TASK predicts that indium-vacancy–hydrogen complex near the interface of an amorphous HfO2 film on amorphous In3GaZn2O8 (3.2 Å into the amorphous In3GaZn2O8 from interface 1) (remark: one site in one model; the glass itself may hold the carrier; includes a wider rearrangement of the stack; the same calculation in HSE06 missed its lab check) has a (+2/+1) charge transition level above the VBM of amorphous In3GaZn2O8 of 0.12 eV. HSE06 predicts that In vacancy in the vicinity of the a-In3GaZn2O8/a-Al2O3 interface (2.3 Å into the amorphous In3GaZn2O8 from interface 1) (remark: one site in one model; the glass itself may hold the carrier; the defect moves or rebonds away from this site; includes a wider rearrangement of the stack; this method missed its lab check) has a (+2/+1) charge transition level above the VBM of amorphous In3GaZn2O8 of 0.94 eV.